Calculated properties

Crystal & System & Functional & Remark & O K-edge absorption onset at a cross section of 0.25 Mb [eV] & O K-edge XAS centroid (528–548 eV) [eV] & Energy of the 1st of 3 peaks in the oxygen K-edge X-ray absorption spectrum [eV] & Energy position of oxygen K-edge XANES peak 2 of 3 [eV] & Oxygen K-edge NEXAFS peak position (3rd peak out of 3) [eV] \\
\hline
amorphous InGaZnO4 of low density (5.24 g/cm³) & O atom (neighbours Ga at 1.87 Å (which has 4 O), Ga at 1.94 Å (5 O), Zn at 1.99 Å (4 O)), defect-free, quenched sample 2, 1 eV broadening, energy scale calibrated to ZnO's measured peak & r2SCAN with half a core hole & such values missed their lab check; a learned potential made the glass & 531.92 & 539.30 & 534.1 & 536.8 & 541.2 \\